[HSE06 hybrid DFT] rhombohedral perovskite lanthanum aluminium oxide, Bi-for-La substitution (BiLa) (remark: spin-orbit coupling matters here, and is left out; r2SCAN misplaces the host's 4f levels; a less sure level; a charge may not be stable; the host's gap may be too narrow): transition level ε(-/0) measured from the VBM = 4.96 eV, transition level ε(-/0) measured down from the CBM = 0.52 eV, transition level ε(2-/-) measured from the VBM = 5.17 eV, transition level ε(2-/-) measured down from the CBM = 0.31 eV
[r2SCAN meta-GGA] CdTe (cadmium(II) telluride), vacancy on the Te sublattice complexed with interstitial H (V_Te–Hᵢ), charge +1, C2v symmetry, atom: the defect's H, with 2 Cd as neighbours: largest principal self-force constant with all other atoms frozen = 4.50 eV/Å², on-site force constant along the intermediate principal axis (all other atoms fixed) = 1.60 eV/Å², smallest eigenvalue of the on-site force-constant matrix with all other atoms held fixed = 0.95 eV/Å², H − D isotopic difference in harmonic zero-point vibrational energy (ZPVE) = 41 meV
[r2SCAN meta-GGA] polar orthorhombic (Pca21) ZrO₂ with In on 6.25% of the cation sites and compensating vacancies on 1.56% of the O sites, (001) film at 0% biaxial strain, one quasi-random Zr30In2O63 cell, uniform polarization reversal with the polar and spacer layers swapping roles (remark: not checked against measurements): energy barrier for polarization reversal = 35.5 meV per formula unit, relative energy of the reversed state (initial state = 0, dopants not redistributed) = 9.3 meV per formula unit, spontaneous polarisation along c, taken as half the switched charge = 47.8 μC/cm²
[DFT (PBEsol)] O-capped TiN(111), 1 ML O at next-layer N sites, H on one O in three, band of the antisymmetric Mo-O stretch of O bonded to Mo (one mode per cell) at the reacting site after the step O-H* + MoO2Cl2 → O-MoO2Cl* + HCl, 0.9 nm² cell (remark: such values missed their lab check in r2SCAN+rVV10; an idealized termination; the product may have lower forms): vibrational frequency in the harmonic approximation = 937 cm-1
[HSE06 hybrid DFT] anatase (titanium(IV) oxide), Mg-for-Ti substitution complexed with an Y-for-Ti substitution (MgTi–YTi), in its lowest form at each charge (remark: not checked against measurements): trace of the relaxation volume tensor for q = -1, EF at the VBM = 21.1 Å3, relaxation volume ΔV_rel of the -1 charge state, Fermi energy at the conduction band edge = 21.3 Å3, gradient of formation energy against tensile biaxial strain, (001) plane, charge -1, p-type limit (EF at VBM) = -193 meV/%, minimum ∂E_form/∂ε over orientations, uniaxial tension along [100] with lateral relaxation, charge state -1, Fermi level at Ev = -84 meV/%, max. dE_f/dε over orientations (uniaxial stress ∥ [100], tensile ε > 0, q = -1, EF = E_VBM) = -70 meV/%
[transition-state theory on r2SCAN+rVV10] porous OSG (SiCOH) with CH3/Si = 2/3 (Si₂₇C₁₈O₄₅H₅₄ cell), reaction Si-O + H2S → Si-SH + H-O of one molecule with one Si-O bond, at one 1.61 Å bond picked as typical, with the attacked Si bonded to 4 O, and the leaving O to 2 Si at an angle of 149° to the bond (remark: not checked against measurements; the glass is a bond-switching model; rough, as the saddle's unstable mode wasn't resolved; no tunnelling or back reaction): pre-exponential factor including the ZPE term at 25 °C (log10 of the value in s⁻¹) = 11.3, log10 of the rate constant in s⁻¹ from the pre-reaction complex at 400 °C = -6.1, log10(r/s⁻¹) for the per-bond rate r at 400 °C and an equilibrium gas pressure of 1 bar = -9.5, pre-exponential factor including the ZPE term at 400 °C (log10 of the value in s⁻¹) = 10.8, log10 of the rate constant in s⁻¹ from the pre-reaction complex at 900 °C = 1.0, log10(r/s⁻¹) for the per-bond rate r at 900 °C and an equilibrium gas pressure of 1 bar = -3.3
[r2SCAN+rVV10//rev-vdW-DF2] Ta(CH₃O)₅(NH₂)* → Ta(CH₃OH)(CH₃O)₄(NH)* on the N-terminated ε-TaN(10-11) surface (remark: this method puts whole depositions too far uphill): ΔEr (each adsorbed species calculated separately) = 0.17 eV
[r2SCAN+rVV10] layered hexagonal GaN co-doped with 12.5 cat% Li and 25 cat% Hf, held flat, stress-free, one quasi-random Ga30Hf12Li6N48 cell: CN_eff(N) = 4.0, mean bond length of nitrogen atoms = 2.024 Å